First-principles data

According to PBEsol, Co4NiPt3 in Cm has an average distance from the Ni site to its 13 nearest neighbors of 2.648 angstrom.